Computed values

[HSE06] silicon arsenide [I4mm], using the GeAs cell parameters: N(E) within ~0.2 eV of E_F = 0.195 states/eV per atom, Fermi velocity averaged over the Fermi surface = 16.39 10⁵ m/s
[rVV10] ReZrS4 [Cm]: N(E) within ~0.2 eV of E_F = 0.307 states/eV per atom, shear modulus (VRH average) = 26.52 GPa, Hill-averaged Young's modulus = 67.70 GPa, Voigt-Reuss-Hill Poisson ratio ν_VRH = 0.277
[LDA (VWN)] YScCdAg [F-43m]: N(E) within ~0.2 eV of E_F = 1.074 states/eV per atom, Fermi velocity averaged over the Fermi surface = 3.085 10⁵ m/s
[BEEF-vdW] CaCo2SiGa [I4mm]: N(E) within ~0.2 eV of E_F = 0.579 states/eV per atom
[rMS-RPBEl] In4PSb3 [R3m]: N(E) within ~0.2 eV of E_F = 0.043 states/eV per atom
[LDA (VWN)] Al6ScY2 [P6/mmm]: N(E) within ~0.2 eV of E_F = 0.385 states/eV per atom
[PBEsol] Pb2TiNbO6 [P4/mmm], +2% biaxial strain in the (001) plane: N(E) within ~0.2 eV of E_F = 0.259 states/eV per atom, ΔE vs. the undeformed cell = 11.13 meV atom⁻¹, mean in-plane stress σ_∥ (positive = tensile) = 6.753 GPa
[WC] ZnPd2V [P4/mmm]: N(E) within ~0.2 eV of E_F = 0.599 states/eV per atom, Fermi velocity averaged over the Fermi surface = 4.179 10⁵ m/s
[vdW-DF-cx] MgZnAg2 [Fm-3m]: N(E) within ~0.2 eV of E_F = 0.255 states/eV per atom, Fermi velocity averaged over the Fermi surface = 13.68 10⁵ m/s
[LAK] SnZnZr [P6_3/mmc]: N(E) within ~0.2 eV of E_F = 0.689 states/eV per atom
[r2SCAN+SOC] Sn2CuAu2Ni [Immm], uniaxially strained by +1.5% along [001]: N(E) within ~0.2 eV of E_F = 0.403 states/eV per atom
[SCAN+rVV10] CuScMg2 [P4mm]: N(E) within ~0.2 eV of E_F = 0.512 states/eV per atom
[PBEsol] AuPt [R-3m], using the PtPd cell parameters: N(E) within ~0.2 eV of E_F = 0.582 states/eV per atom, Fermi velocity averaged over the Fermi surface = 6.630 10⁵ m/s
[r2SCAN] CaCd3 [Pm-3m]: N(E) within ~0.2 eV of E_F = 0.545 states/eV per atom, Fermi velocity averaged over the Fermi surface = 8.536 10⁵ m/s, ħω_p (directional average) = 7.535 eV, direction-averaged resistivity scaling figure of merit (ρ_0λ) = 9.033 10⁻¹⁶ Ω m²
[HSE06] SnGe6C [R3m]: N(E) within ~0.2 eV of E_F = 0.027 states/eV per atom
[r2SCAN] GaZnTiCa [F-43m]: N(E) within ~0.2 eV of E_F = 0.632 states/eV per atom, Fermi velocity averaged over the Fermi surface = 2.570 10⁵ m/s, electron spin polarization in an energy window around E_F = 56.98 %, maximum local spin moment = 1.135 Bohr magnetons, ħω_p (directional average) = 3.084 eV, direction-averaged resistivity scaling figure of merit (ρ_0λ) = 31.65 10⁻¹⁶ Ω m²